formula & space group & system & method & remark & formation energy [eV] \\
\hline
TaTi3Si3Ge & Pmm2 & neutral Ta-on-Ge antisite, 32-atom cell, from the pure elements & r²SCAN+SOC & doubtful: it includes the strain energy of another functional's geometry & 0.70 \\
Ta$_5$ZrC$_6$ & No. 164 & neutral Ta-site vacancy (VTa) (site 1 of 3), relative to the pure elements, supercell of 36 atoms & PBE & doubtful & 5.39 \\